Computed values

Pd5In2Ge [Pbam], (100) surface, 8.4 Å film by PET-OMat-S (machine-learned potential) → surface energy 0.9 J m⁻²
ZrVGe (001) [I4/mmm], 21.6 Å slab by PET-MAD-S 1.6 (machine-learned potential) → surface energy 1.7 J m⁻²
Mg2Ga (10-10) [P63/mmc], 10.8 Å slab by HSE06 → work function φ 3.9 eV
InAl3As3Sb (11-20) [P3m1], 6.2 Å slab by HSE06 → average distance from each atom to its closest neighbor 2.487 angstrom, height difference between the highest and lowest nuclei in the film 4.874 angstrom, minimum interatomic distance 2.407 angstrom
ordered Mg3Si1.5Ge0.5 [Amm2] by LAK (remark: doubtful: it includes the strain energy of another functional's geometry) → ΔHf 0.0 eV/atom
Yb2GdIn3 [P-3m1] by PBEsol+SOC (remark: 4f moments left out) → magnetization M 1.2 μB per atom
Pd4MgAl3 [Im-3m] by r2SCAN → Debye temperature derived from elastic moduli 352.4 K
La2Yb2Se5S [Cm] by PBEsol → atomic volume 25 Å³/atom